compound & system & theory & remark & Bader charge on N in the ground state [e] \\
\hline
fully H-covered Si(110) (one terminal H per top Si) & N atom (in F2HN, which has no bond to the surface; bonded to H and 2 F; donating an H bond to F) of reacted NF3 (split into F2HN (with H from the slab, with no bond to the surface) and F (on Si)), adsorbate coverage of 0.80 per nm² & r2SCAN on r2SCAN+rVV10 geometries & other products may be lower & 0.23 \\
metal-insulator-metal stack (amorphous Ta2O5, TiN(001) electrodes) & N atom (bonded to 6 Ti at 2.11 to 2.13 Å; 4.2 Å into the electrode from the electrode's outer plane) in a stack & r2SCAN meta-GGA & one small model of the interface & -1.83 \\